Ti₂PSb (P6₃/mmc, no. 194) | r2SCAN meta-GGA | volume: 18 Å³ per atom
Sc₂NiPd (P4/mmm, no. 123) | DFT-LDA (remark: doubtful: it includes the strain energy of another functional's geometry) | formation energy: -0.7 eV per atom